Calculated properties

When MnB12C2 [#74] is calculated with DFT (PBE), the lattice constant a is 5.614 Å, the lattice constant b is 9.805 Å and the lattice constant c is 7.924 Å.

We ran DFT (PBEsol) on ordered Ge0.25Si0.75O2 [#65] (under biaxial strain of +0.8% in the (001) plane) and found that its lattice constant a is 6.034 Å, its lattice constant b is 6.082 Å, its lattice constant c is 5.451 Å, its density is 4.729 g/cm³, its mean distance to the nearest neighbour is 1.782 Å and its shortest distance from Si to its first shell of neighbours is 1.764 Å.